First-principles data

We ran CHGNet 0.3.0 (machine-learned potential) on Co2RuO4 [Imma] (+2% uniaxial strain along [010], other dimensions held) and found that its elastic strain energy is -11.04 meV atom⁻¹ and its uniaxial stress (tension positive) is -2.161 GPa.
When ZnCd2SeTe2 [P3m1] ((10-10) in-plane biaxial strain of +1.6%) is calculated with MS2 (remark: doubtful: it includes the strain energy of another functional's geometry), the elastic strain energy is 3.106 meV atom⁻¹.
We ran PET-OMat-S (machine-learned potential) on NiAs-type CrTe ([11-20]–[0001] shear strain: +0.75%) and found that its elastic strain energy is 0.100 meV atom⁻¹ and its stress in shear is 0.183 GPa.
We ran GGA-PBEsol on PbInLi2 [Fm-3m] ((001) in-plane biaxial strain of +3%) and found that its elastic strain energy is 4.455 meV atom⁻¹ and its avg. in-plane stress (+ = tension) is 1.038 GPa.
When HfTiB4 [P6/mmm] (+3.6% uniaxial strain along [0001]) is calculated with MACE-MPA-0 (machine-learned potential), the elastic strain energy is 16.31 meV atom⁻¹ and the uniaxial stress (tension positive) is 14.95 GPa.
We ran MACE-MPA-0 (machine-learned potential) on Mn2Ti [P63/mmc] ((0001) in-plane biaxial strain of -1.2%) and found that its elastic strain energy is 3.338 meV atom⁻¹ and its avg. in-plane stress (+ = tension) is -3.604 GPa.
When Cd2STe [Cm] (+1% biaxial strain in the (010) plane) is calculated with PET-OMAD-S+D3(BJ) (machine-learned potential), the elastic strain energy is 1.457 meV atom⁻¹ and the avg. in-plane stress (+ = tension) is 0.784 GPa.
When wurtzite CdTe (uniaxial [0001] strain of -1%) is calculated with PBE+D3(BJ), the elastic strain energy is 0.544 meV atom⁻¹ and the uniaxial stress (tension positive) is -0.496 GPa.
We ran SevenNet-l3i5 (machine-learned potential) on KNaBi2Hf4O12 [Pmm2] (-1% biaxial strain in the (100) plane) and found that its elastic strain energy is 2.190 meV atom⁻¹ and its avg. in-plane stress (+ = tension) is -2.484 GPa.
We ran GGA-PBEsol on In2O3 [R-3] ([0001]–[11-20] shear strain: +5.4%) and found that its elastic strain energy is 5.853 meV atom⁻¹ and its stress in shear is 2.598 GPa.
When Nb4W3Mo [Pm] (-4.5% biaxial strain in the (001) plane, other dimensions held) is calculated with PET-MAD-S 1.6 (machine-learned potential), the elastic strain energy is 86.99 meV atom⁻¹ and the avg. in-plane stress (+ = tension) is -20.48 GPa.
When zinc-blende ZnS ((111) in-plane biaxial strain of -1%) is calculated with GGA-PBEsol, the elastic strain energy is 2.059 meV atom⁻¹ and the avg. in-plane stress (+ = tension) is -1.649 GPa.
We ran SevenNet-l3i5+D3(BJ) (machine-learned potential) on Hg2Cu10Sb4S13 [I-42m] ((001) in-plane biaxial strain of -1%) and found that its elastic strain energy is 0.696 meV atom⁻¹ and its avg. in-plane stress (+ = tension) is -0.584 GPa.
When ordered In0.125Ga0.875Se [P3m1] ([1-100]–[0001] shear strain: +1.2%) is calculated with PET-OMAD-S+D3(BJ) (machine-learned potential), the elastic strain energy is 0.156 meV atom⁻¹ and the stress in shear is 0.174 GPa.
We ran GGA-PBEsol on CaH12O6Br2 [P321] (+0.5% uniaxial strain along [0001]) and found that its elastic strain energy is -0.037 meV atom⁻¹ and its uniaxial stress (tension positive) is 0.143 GPa.
We ran bond-order (force field) on ordered CdSe0.75Te0.25 [P3m1] (+2.4% biaxial (0001) strain at constant perpendicular cell length) and found that its elastic strain energy is 10.87 meV atom⁻¹ and its avg. in-plane stress (+ = tension) is 2.350 GPa.